Computed values

With LDA, we obtain for the Pt-Cu-Al compound PtCu₃Al₄ (#229) an electronic density of states near the Fermi level (within about 0.2 eV) of 0.203 states/eV per atom. With TM, we obtain for C15 Cr₂Nb (#227) (+2% axial strain in the [110] direction) an electronic density of states near the Fermi level (within about 0.2 eV) of 1.087 states/eV per atom. Calculations on the Ta-Ti-Pt compound TaTiPt₂ (#123) (at the lattice parameters of TaTiRu₂) with r²SCAN yield an electronic density of states near the Fermi level (within about 0.2 eV) of 1.190 states/eV per atom and an average vF of 4.318 10⁵ m/s. With SOGGA11, we obtain for GeSnC (Ima2) an electronic density of states near the Fermi level (within about 0.2 eV) of 0.372 states/eV per atom.